{"compound": "Y3Au2", "space_group": "P4/mbm", "system": "(100) surface, 4.0 Å film", "method": "DFT-PBEsol", "density of states within about 0.2 eV of the Fermi level [states/eV per atom]": 1.120}